Task: estimate the r2SCAN+rVV10 result for Na2ZnSiO4 in Pc.
Answer: largest acousto-optic figure of merit for longitudinal sound 0.28 10⁻¹⁵ s³/kg, largest Brillouin figure n⁷p²/ρv 16.4 10⁻⁹ m² s/kg, change of the mean refractive index with pressure 1.20 10⁻³ per GPa and largest stress-optic coefficient 5.50 per TPa